Computed values

[rev-vdW-DF2] hexagonal Ir2 Ti3 Zn3 (space group P-62m, No. 189): density of states within about 0.4 eV of the Fermi level = 0.643 states/eV per atom
[DFT (LDA)] monoclinic Cu1 In1 Pd4 (space group C2/m, No. 12): density of states within about 0.4 eV of the Fermi level = 0.571 states/eV per atom